Simulation summary

SnPtSe4, nanosheet by SCAN -> conduction band minimum below the vacuum level 4.56 eV
Al2TeSe, nanosheet by HSE06@PBE (remark: doubtful) -> conduction band minimum below the vacuum level 3.53 eV
CrPSe4, nanosheet, +2.4% biaxial strain in its plane by GGA-PBEsol -> conduction band minimum below the vacuum level 5.19 eV
tungsten diselenide (WSe2), nanosheet by GGA-PBEsol -> conduction band minimum below the vacuum level 3.46 eV
tin disulfide (SnS2), nanosheet, +1.6% uniaxial strain along a shortest lattice vector by GGA-PBEsol -> conduction band minimum below the vacuum level 5.34 eV
arsenic telluride (As2Te3), nanosheet, +1.5% uniaxial strain along a shortest lattice vector, other dimensions held by GGA-PBEsol -> conduction band minimum below the vacuum level 4.28 eV
GeSSe, sheet, +1% biaxial strain in its plane by GGA-PBEsol (remark: doubtful) -> conduction band minimum below the vacuum level 5.96 eV
ScInNb2S4Se4, sheet, +4% biaxial strain in its plane by GGA-PBE (remark: doubtful) -> conduction band minimum below the vacuum level 5.42 eV
MnSb2F12, sheet, -0.75% uniaxial strain in its plane, at right angles to a shortest lattice vector by HSE03 -> conduction band minimum below the vacuum level 5.46 eV
germanium selenide (GeSe), nanosheet by GGA-PBE -> conduction band minimum below the vacuum level 3.39 eV
nickel bromide (NiBr2), nanosheet, +2% uniaxial strain in its plane, at right angles to a shortest lattice vector, other dimensions held by GGA-PBEsol -> conduction band minimum below the vacuum level 5.23 eV
SnSeTe, sheet, +2.4% biaxial strain in its plane by r²SCAN (remark: doubtful) -> conduction band minimum below the vacuum level 5.28 eV
chromium(III) oxychloride (CrOCl), nanosheet, +1.6% biaxial strain in its plane by r²SCAN -> conduction band minimum below the vacuum level 4.77 eV
W2Se3S, nanosheet, +2% biaxial strain in its plane by GGA-PBEsol (remark: doubtful) -> conduction band minimum below the vacuum level 4.03 eV
Zr2SSe3, nanosheet, on the lattice of Sn2SSe3 by MS2 (remark: doubtful) -> conduction band minimum below the vacuum level 5.19 eV
WS2, sheet, +4% biaxial strain in its plane by r²SCAN -> conduction band minimum below the vacuum level 4.68 eV